First-principles data

Q: What does HSE06 on r²SCAN geometries give for an O atom (bonded to 2 In and 2 Zn at 1.98 to 2.19 Å) in low-density a-InGaZnO4 (ρ = 5.24 g/cm³) (defect-free, quenched sample 2) (remark: such values missed their lab check; a learned potential made the glass)?
A: The NQCC C_Q for ¹⁷O is -2.25 MHz.